First-principles data

Crystal	Symmetry	System	Method	Remark	Result
InSb₃S₆	Cmc2₁	-	HSE06+D3	-	lattice constant a 11.19 Å; lattice constant b 14.10 Å; lattice constant c 6.720 Å; density 4.211 g/cm³; mean distance to the nearest neighbour 2.455 Å; mean spacing of the layers 7.051 Å
(001) TaNiB surface	Cmcm	d_slab = 4.6 Å	PBEsol	-	work function 4.60 eV
N₂S₃Cl₂	-	2D form	SCAN+rVV10	doubtful	electron affinity 4.58 eV
Ca3Pt2Ga9	C2/m	neutral Ca vacancy (12-fold site), 28-atom cell	PBEsol	-	density of states within about 0.4 eV of the Fermi level 0.332 states/eV per atom
HfTe₂	R3̄m	-	HSE06+D3(BJ)	-	density of states within about 0.2 eV of the Fermi level 0.100 states/eV per atom
Hf₂NbAg	P4/mmm	-	HSE06	-	density of states within about 0.2 eV of the Fermi level 0.773 states/eV per atom; mean Fermi velocity 4.778 10⁵ m/s
(001) InGa₂AlS₆ surface	C2/c	d_slab = 6.2 Å	PBEsol	-	electron affinity 4.41 eV
LaZnNiGe₂	I4̄m2	point defect Mg_Zn, 1 out of 5	r2SCAN+rVV10	-	density of states within about 0.4 eV of the Fermi level 0.310 states/eV per atom
BaMg₅Au₂	Immm	point defect In_Mg (2-fold site), 1 out of 20	r2SCAN	-	substitution energy -0.24 eV
Ni2SnSb	P-6m2	(11-20) surface, 7.8 Å film	vdW-DF	doubtful: it includes the strain energy of another functional's geometry	surface energy 1.06 J/m²
(110) Nb₈In surface	I4/mmm	d_slab = 20.8 Å	r2SCAN	-	mean distance to the nearest neighbour 2.812 Å; distance between the film's outermost nuclei 18.71 Å; shortest distance between two atoms 2.742 Å
Ag₆SnSb	Pmm2	-	r2SCAN	-	density 9.625 g/cm³; mean distance to the nearest neighbour 2.952 Å; mean distance from Sn to its 12 nearest neighbours 3.001 Å; mean distance from Sb to its 12 nearest neighbours 3.021 Å